crystal  symmetry  case  method  remark  result
Ta2TiSiC4  #156  (11-20) face, 6.5-Å-thick slab  HSE06  doubtful: it includes the strain energy of another functional's geometry  surface energy σ 2.06 J/m2
NiPSe3 (nickel phosphorus triselenide)  #12  2D sheet, 1-layer  r2SCAN+rVV10  not the ground state  energy of cleavage 0.29 J/m2
YAP (yttrium monoaluminate)  -  C_O (5-fold site), sublattice concentration 1/24  PBEsol  -  total spin magnetic moment of the cell 2 μB; largest atomic spin magnetic moment 0.986 μB
Ta4Rh  -  (110)-oriented slab, parent-cubic {310} orientation, with a thickness of about 10 Å  TASK  -  calculated bandgap 0.00 eV